DFT results

- SnMo2TiTe8 (space group C2/m): r²SCAN average volume per atom 29.4 Å³/atom
- HfZr2SiO8 (space group Cmmm): r²SCAN electron effective mass 0.83 m₀